{"compound": "YAB (YAl3(BO3)4)", "space_group": "No. 155", "method": "r2SCAN", "percent expansion of the a axis for 1% volume expansion": 0.23, "% change in c per 1% change in cell volume": 0.55}